hybrid DFT (HSE06) gives fluorine interstitial (F_i) in a-In-Ga-Zn-O with In:Ga:Zn = 2:1:2 (site occupied as fluoride at defect charge -1, F sitting 2.03 and 2.48 Å from two Zn cations and 2.26 Å from one In, electron chemical potential at the CBM, ½F<sub>2</sub> reference state) (remark: a learned potential made the glass; not checked against measurements; one site in one model) a formation energy (charge -1) of -2.86 eV.
r2SCAN+rVV10//rev-vdW-DF2 predicts that atomic H adsorbed on Ru(0001) precovered with 7.9 H per nm² (1.02 nm² cell) (remark: the same calculation in rev-vdW-DF2 missed its lab check on clean surfaces) has a formation energy (against H2(g)) of -0.70 eV and a change in adsorption energy from the clean surface (positive if weaker) of 0.03 eV.
hybrid DFT (HSE06) gives fluorine interstitial in low-density a-InGaZnO<sub>4</sub> with a density of 5.24 g cm⁻³ (fluoride site at q = -1, bond lengths F–Zn 2.04 Å and F–In 2.20 Å, E<sub>F</sub> at the CBM, referenced to ½F<sub>2</sub>) (remark: a learned potential made the glass; not checked against measurements; one site in one model) a formation energy (charge -1) of -3.20 eV.
RPBE//rev-vdW-DF2 predicts that AlHI on Al/Ir-terminated IrAl(110) (remark: the same calculation in rev-vdW-DF2 missed its lab check; a bond is so stretched that an adsorbate may be little more than its pieces; some starts fell apart, so it may be short-lived) has a formation energy (against Al(s) and HI(g)) of -2.98 eV.